[r2SCAN] amorphous InGaZnO4 (cooled at 3 K/ps), O atom (bonded to 2 Ga and 2 Zn; 2.68 Å from the defect) at an O vacancy holding one H (charge +1; as H on metal; the missing O was bonded to 1 In and 2 Ga; nearest metals Ga at 1.5 Å, Ga at 2.0 Å, In at 2.5 Å, In at 3.2 Å and Ga at 3.6 Å) (remark: such values missed their lab check; a learned potential made the glass; includes a lasting rearrangement of the glass): quadrupole coupling C_Q of ¹⁷O = -2.53 MHz, field-gradient asymmetry η = 0.65